{"formula": "LaRh6Si4", "sg": "P-6m2", "case": "Ga_Si (8-fold site), 1 in every 12 substituted", "xc": "DFT-HSE06", "substitutional energy [eV]": 0.74}
{"formula": "NaCl-type ScS", "case": "Ga_Sc, 1 in every 16 substituted", "xc": "PET-MAD-S 1.6 (machine-learned potential)", "substitutional energy [eV]": 3.35}